MgIn2S4 (100) (Fd-3m) covered by Er (10-10) (P63/mmc) was studied in r2SCAN+rVV10, where its shortest film–substrate distance equals 2.65 Å and its interface dipole barrier equals -1.36 eV.
Within r2SCAN+rVV10 with HSE06 band edges, SrO2 (001) (I4/mmm) deposited on GeSb2Te4 (0001) (R-3m) is found to have a band offset VBM(film) − VBM(substrate) of -1.55 eV.